First-principles data

Q: What does LDA give for In3GaAs3Sb in Pmm2?
A: The min. optical phonon freq. at Γ (imag. as negative) is 39.71 cm⁻¹.

Q: What does HSE give for ordered Sc0.2Ga0.4Al0.4N in R3m?
A: The min. optical phonon freq. at Γ (imag. as negative) is 67.17 cm⁻¹.

Task: estimate the rVV10 result for orthorhombic CuGeO3 in Pmma (-1% uniaxial strain along [010]) (remark: not the ground state).
Answer: min. optical phonon freq. at Γ (imag. as negative) 58.77 cm⁻¹

Q: What does r²SCAN give for Y3Sc2InN6 in C2/m?
A: The min. optical phonon freq. at Γ (imag. as negative) is 40.38 cm⁻¹.